{"compound": "GaAlAs2", "space_group": "Cm", "system": "neutral Al vacancy (site 1 of 3), 36-atom cell, from the pure elements", "method": "PBEsol+D3(BJ)", "remark": "doubtful: it includes the strain energy of another functional's geometry", "defect formation energy [eV]": 3.91}
{"compound": "KRbAu2", "space_group": "Fm-3m", "system": "(110) surface, 5.8 Å film", "method": "PBE", "surface energy [J/m²]": 0.15}